Simulation summary

We ran MGGAC on Fe2CrCSn (space group P4/mmm) (+1% (001) biaxial strain) and found that its magnetization M is 1.18 μB per atom.
When CuLiSe (space group P63/mmc) is calculated with DFT-LDA (remark: doubtful: it relaxed to a cell whose proportions differ from the given one's by over 8%), the softest optical mode frequency at q = 0 (negative if unstable) is -110.3 cm-1.
When NiW5Nb6 (space group Immm) is calculated with vdW-DF-cx, the density of electronic states g(E) within roughly 0.4 eV on either side of the Fermi level is 0.747 states/eV per atom.
When Ta2PbBaS6 (space group P4/mmm) is calculated with MACE-MPA-0 (machine-learned potential) (remark: without LO-TO splitting), the maximum zone-center phonon frequency (no LO-TO splitting) is 385 cm-1.
When W2NbSe6 (space group Cm) is calculated with HSE, the density of electronic states g(E) within roughly 0.2 eV on either side of the Fermi level is 0.321 states/eV per atom.
When ordered Al0.25Ga0.75Te0.75Se0.25 (space group Cm) (-1% (001) biaxial strain) is calculated with PBE0, the calculated smallest direct gap is 2.354 eV.
When Zn2BeMgO4 (space group I-42m) is calculated with MACE-MPA-0 (machine-learned potential) (remark: without LO-TO splitting), the maximum zone-center phonon frequency (no LO-TO splitting) is 627 cm-1.
We ran HSE on Ag2Sn5 (space group C2/m) and found that its calculated energy gap is 0.00 eV.
We ran evGW@r2SCAN on Ag2CaS2 (space group P-3m1) (5 GPa) and found that its strong-absorption onset (α = 10 μm⁻¹) is 3.813 eV, its reflectance (589 nm) is 20.48 %, its index of refraction at 589 nm is 2.653, its k (589 nm) is 0.003, its index of refraction at 193 nm is 2.600 and its k (193 nm) is 1.615.
We ran GGA-PBEsol on Fe3LaSr2O9 (space group P-3m1) and found that its magnetization M is 0.64 μB per atom.
When PbIrSr (space group P4/nmm) (4 GPa) is calculated with PBEsol+SOC, the density of electronic states g(E) within roughly 0.2 eV on either side of the Fermi level is 0.589 states/eV per atom.
We ran GGA-PBEsol on AlCu2Y2 (space group Cmmm) and found that its density of electronic states g(E) within roughly 0.2 eV on either side of the Fermi level is 0.744 states/eV per atom.